Simulation summary

Na on Ge(110)
functional: r2SCAN
areal energy density of the interface: 0.0543 J m⁻²

ZrN on Ge(111)
functional: r2SCAN
areal energy density of the interface: 1.80 J m⁻²

IrSi/SiGe (001)
functional: r2SCAN
areal energy density of the interface: 1.16 J m⁻²

Ta$_2$Si/Si (001)
functional: r2SCAN
areal energy density of the interface: 1.51 J m⁻²